wurtzite germanium carbide was studied in PET-OMat-S (machine-learned potential), where its mean atomic volume equals 12 Å^3/atom.
Within DFT (PBEsol), Pb₃Pt₂ (No. 164) (using the Pt₂In₃ cell parameters) is found to have a bulk modulus B of 201 GPa.
CdPb₄S₂Te₃ (No. 8) was studied in DFT (PBEsol), where its effective mass of electrons equals 0.19 mₑ.
Y₃As₂Bi (No. 164) (P3̄m1 ordering, 33% unlike pairs) was studied in WC, where its DOS within ~0.4 eV of EF equals 0.212 states/eV per atom.
Pd₉Mn₇ (No. 139) (under 6 GPa) was studied in r2SCAN meta-GGA (remark: not the ground state), where its volume strain εV equals -3.658 %.
Within PET-OMat-S (machine-learned potential), CrNb2AlC3 (R3m) is found to have a mean atomic volume of 11 Å^3/atom.
Within r2SCAN meta-GGA, PdPt₂Ni₂Ru (No. 107) (remark: doubtful) is found to have an energy relative to the I4̄m2 ordering of 10.46 meV atom⁻¹.
Within DD-r2SCANH, C₆H₈B₂O₄ (No. 2) is found to have a calculated Eg^dir of 5.843 eV.